Compound & Symmetry & System & Theory & Remark & Result \\
\hline
acid hydrolysis of the Si–C bond in Si(CH2SiH3)2F-CH2SiH3 (a cluster model of SiC or SiCO) by H3O⁺ in aqueous solution & - & 3 further explicit waters, etchant at 1 mol/L, direct path with no adduct & ωB97M-V/SMD//B3LYP-D4 & this method missed its lab check; probably too high, as the hydronium must stay beside the bond & Δ‡G at 25 °C (greatest increase from the reactants or any preceding local minimum) 171.0 kJ/mol; decadic logarithm of the Eyring–Polanyi rate per bond in s⁻¹ at 25 °C with etchant at 1 mol dm⁻³ -17.2; log10 of the bimolecular Eyring rate constant per bond (L mol⁻¹ s⁻¹, 25 °C, dilute limit) -17.2 \\
vapor-phase elimination of atomic I from SiCl2I2 to give SiCl2I & - & - & CCSD(T)//ωB97X-D3(BJ) & not checked against measurements & energy required to break the bond at T = 0 K 2.95 eV \\
the reaction SiClF3* → SiF3* + Cl* on Co/Si-terminated CoSi(100) & - & - & RPBE//rev-vdW-DF2 & not checked against measurements & reaction energy E_rxn, non-interacting separate adsorbates -0.91 eV \\
decomposition of *CNH2 to *NH2 and *C over IrSi(011) with Si termination (axis convention b < a < c) & - & - & harmonic transition-state theory on r²SCAN+rVV10//rev-vdW-DF2 & the same calculation in rev-vdW-DF2 missed its lab check on barriers & lg(k_fwd/s⁻¹) at 200 °C -1.1; lg(k_fwd/s⁻¹) at 300 °C 1.3; lg(k_fwd/s⁻¹) at 400 °C 3.0; base-10 logarithm of the per-site reverse rate constant in s⁻¹ at 300 °C and unit coverages 2.5 \\
bare monoclinic ZrO2(-111) & - & C atom (in C4F4; bonded to 2 F and C, and to O of the surface) of reacted hexafluorobutadiene (split into C4F4 (on O and Zr) and 2 × F (on Zr)), coverage 0.75 per nm² & PBEsol ΔSCF on r²SCAN+rVV10 geometries & its lab check passed, but had no case like this; other products may be lower & EB(C 1s) (adsorbate-free surface E_vac = 0, calibrated to one experimental line) 295.88 eV \\
hexagonal VSi2 & P6_222 & titanium substitutional on silicon (Ti(Si)) & DFT-PBEsol & not checked against measurements & defect formation energy relative to the lowest-energy Ti site at the V-rich limit where a native defect becomes spontaneous 0.00 eV; defect formation energy relative to the lowest-energy Ti site at the Si-rich limit where a native defect becomes spontaneous 5.18 eV; E_f − E_f,min for Ti sites at mid-range chemical potentials 2.52 eV \\
Al at the Σ11 (113)[1-10] symmetric tilt grain boundary in fcc Cu & - & substituting for Cu, 4.72 solute atoms per nm² & DFT (r2SCAN) & - & d_min(Al-Cu) 2.53 angstrom; Bader charge on the aluminum solute 1.60 e; GB expansion along the plane normal, referenced to the clean GB 0.09 angstrom \\
monoclinic Hf0.5Zr0.5O2, space group P21/c, with Ga on 12.5% and Ta on 12.5% of cation sites & - & stress-free, one quasi-random Hf12Zr12Ga4Ta4O64 cell & DFT (LDA) & not checked against measurements & smallest of the three pseudocubic lattice parameters 5.023 angstrom; pseudocubic lattice parameter bpc, with apc ≤ bpc ≤ cpc 5.079 angstrom; longest pseudocubic lattice constant 5.228 angstrom \\
reaction Cu(CO)3(g) + e⁻ → Cu(CO)2⁺(g) + CO(g) + 2e⁻ & - & - & r²SCAN-D4//ωB97X-D3(BJ) & not checked against measurements & Eth (thermochemical, 0 K) 7.86 eV \\
pristine NiAl(110) & - & N atom (in H7NSi3; bonded to 3 Si, and to Al of the surface) of reacted trisilylamine (split into H7NSi3 (on Al and Ni) and 2 × H (on Ni)), coverage 1.08 per nm² & PBEsol ΔSCF on r²SCAN+rVV10 geometries & its lab check passed, but had no case like this; other products may be lower & N 1s BE (vs. EF, one-point calibration to experiment) 397.90 eV \\
gaseous SiH2(py) & - & name: dihydrido(pyridine)silicon & ωB97M-V//ωB97X-D3(BJ) & - & energy change of the cation on relaxation from the neutral geometry -0.56 eV; E(anion//anion) − E(anion//neutral) -0.27 eV \\
hydroxylated anatase TiO2 (001) facet with 4.7 singly coordinated OH groups per nm² & - & O atom (in C9H21O6Ti; bonded to C and O; accepting an H bond from O) of the adsorbed product of the step O-Ti(OiPr)3* + O3 → O-Ti(OiPr)2(OCMe2-OOOH)* (earlier: Ti(OiPr)4 binds at O-H and loses OiPr as iPrOH), coverage 0.78 per nm² & r²SCAN on r²SCAN+rVV10 geometries & the real surface's full reconstruction is left out; the product may have lower forms & ground-state q_Bader(O) -0.64 e; Bader atomic charge q(O) in the core-hole final state, hole charge counted -0.40 e; increase in the adsorbate's Bader electron population with the core hole (an overestimate of the charge transfer) 0.14 \\